Calculated properties

initially bare rutile TiO2(110), after adsorbing 3.5 HF per nm² (1.15 nm² cell) was studied in r2SCAN+rVV10 (remark: a rebuilt layer, which a real surface needn't reach; sensitive to the slab's thickness), where its pre-modification mean Bader charge of surface O that becomes bonded to 2 added H equals -1.04 e and its average Bader charge on surface O atoms with 2 added H, after surface modification equals -1.20 e.

one tin atom on an unsupported, defect-free monolayer of InSe was studied in RPBE on r2SCAN+rVV10 geometries (remark: the same calculation in r2SCAN+rVV10 missed its lab check), where its E_b at the lowest-energy site, relative to the free atom (positive = bound) equals 0.92 eV and its ΔE_TS for atom permeation, referenced to the gas-phase atom equals 0.88 eV.

Within PBEsol on rescaled r2SCAN geometries, H trapped at a vacancy of C in cubic NbC (Fm3̄m, #225) (remark: not checked against measurements) is found to have a base-10 logarithm of the number of vacancies per host atom needed to bind half of the hydrogen atoms at 100 °C of -30.9, a base-10 logarithm of the number of vacancies per host atom needed to bind half of the hydrogen atoms at 400 °C of -17.1 and a base-10 logarithm of the number of vacancies per host atom needed to bind half of the hydrogen atoms at 800 °C of -10.8.

the gas-phase dissociation ZnCl(Me-amd) → ZnCl + Me-amd (Me-amd: N,N'-dimethylacetamidinato) was studied in PBE0-D3(BJ)//ωB97X-D3(BJ) (remark: not checked against measurements), where its 0 K bond dissociation energy equals 3.56 eV.